Computed values

According to r2SCAN meta-GGA, PaPt5 (F-43m) has a phonon-limited resistivity at 300 K along the best direction in r2SCAN of 35.36 μΩ cm.

At the r2SCAN meta-GGA level, HfZrPdN (Cmcm) shows an energy of formation of -1.28 eV/atom.